{"compound": "(1,5-cyclooctadiene)(ethylcyclopentadienyl)iridium adsorbed on bare Ir(111)", "system": "coverage 0.63 × 10¹⁴ cm⁻², molecular state", "method": "r²SCAN+rVV10", "remark": "partly dissociated, with a bond stretched by over 18%", "shortest Ir–Ir adsorbate–surface bond [Å]": 2.63, "d_min(C_ads-Ir_surf) [Å]": 2.14, "largest change in d(Ir–C) from the free to the adsorbed molecule [Å]": 1.507, "maximum change in C–C bond length upon adsorption [Å]": -0.065, "largest change in d(C–H) from the free to the adsorbed molecule [Å]": 0.035}